We ran ωB97M-V/SMD//B3LYP-D4 on the aqueous cleavage of the B-O bond of B(OH)F-OSi(OH)3 (a cluster model of borosilicate glass) by HO2⁻ (keeping its O-O bond) (explicit solvation by 3 further H2O, 1 mol dm⁻³ etchant, by an associative mechanism) (remark: this method missed its lab check) and found that its electronic energy of the reactant complex relative to the separated reactants is -88.6 kJ/mol, its electronic energy of the first transition state relative to the separated reactants (B-O forms and H transfer) is -78.0 kJ/mol, its electronic energy of the intermediate relative to the separated reactants (adduct) is -151.6 kJ/mol, its electronic energy of the second transition state relative to the separated reactants (B-O breaks) is -56.7 kJ/mol and its electronic energy of the product complex relative to the separated reactants is -129.9 kJ/mol.